formula	space group	functional	result
PdGaSb	F-43m	r2SCAN	Pd–Ga nearest-neighbor distance 2.71 angstrom; Pd–Sb nearest-neighbor distance 2.71 angstrom
Rb3CuCl5	Ibam, no. 72	r²SCAN+rVV10	Cu–Cl nearest-neighbor distance 2.23 angstrom; Rb–Cl nearest-neighbor distance 3.16 angstrom
Sr2AgSn2	C2/m, no. 12	r2SCAN	Ag–Sn nearest-neighbor distance 2.84 angstrom; Sr–Ag nearest-neighbor distance 3.41 angstrom; Sr–Sn nearest-neighbor distance 3.42 angstrom
BaSrAuO3	C2/m, no. 12	r2SCAN	Sr NQCC (absolute value) 42.9 MHz; highest zero-field quadrupole resonance frequency of the Sr nuclei 7.16 MHz
Sc2Rh5B2As	P4/mbm, no. 127	r2SCAN	volume per atom 13 A^3/atom
Mg2Au2Al3	C2/m, no. 12	r2SCAN	number of electrons in occupied 5d states per Au atom 9.6; mean energy of the filled gold 5d states measured from the Fermi level -6.18 eV; number of electrons in occupied 3p states per Al atom 2.7; mean energy of the filled aluminum 3p states measured from the Fermi level -3.88 eV
La2Cu2Zn	C2/c, no. 15	r2SCAN	main component Vzz of the EFG tensor at La 10.2 ×10²¹ V/m²; La quadrupolar asymmetry parameter ηQ 0.35; La NQCC (absolute value) 50.8 MHz; highest zero-field quadrupole resonance frequency of the La nuclei 10.8 MHz; main component Vzz of the EFG tensor at Cu 6.19 ×10²¹ V/m²; Cu quadrupolar asymmetry parameter ηQ 0.05
LaAuAl	Imm2	r2SCAN	L* 77; CIELAB a* (+ red, − green) -1; b* coordinate in CIELAB colour space -1; C*ab 1